[r2SCAN+rVV10] (010)-oriented MoGeSi surface (Fdd2, #43), 4.4 Å film: density of states within about 0.2 eV of the Fermi level = 0.720 states/eV per atom
[WC] Sr2PdZnSi6 (Cm), (010) surface, 8.8 Å film (remark: doubtful): density of states within about 0.2 eV of the Fermi level = 0.307 states/eV per atom
[PBE+D3(BJ)] Sn (P63/mmc), (0001) surface, 23.0 Å film, hydrogen-capped (remark: doubtful): density of states within about 0.2 eV of the Fermi level = 0.026 states/eV per atom
[r2SCAN] (001)-oriented B11 ZrAg surface, 13.1 Å film: density of states within about 0.2 eV of the Fermi level = 1.004 states/eV per atom